a Si dangling bond (backed by two Si and one Ge) with B in place of the Si near the interface of SiO2 on Si0.5Ge0.5(001) strained to Si, 0.8 Å into the Si0.5Ge0.5 from interface 2
functional: TASK
remark: one site in one model; shallow levels aren't counted
stable charge state at the VBM of Si₀.₅Ge₀.₅: 0.00 e
q (EF at Si₀.₅Ge₀.₅ CBM): -1 e

near-interface Si vacancy in a pseudomorphic Si₀.₅Ge₀.₅/Si(001) heterostructure, 3.4 Å from interface 1 on the Si side
functional: HISS
remark: one site in one model; shallow levels aren't counted; the defect moves or rebonds away from this site
stable charge state at the VBM of Si₀.₅Ge₀.₅: 0.00 e
q (EF at Si₀.₅Ge₀.₅ CBM): -2 e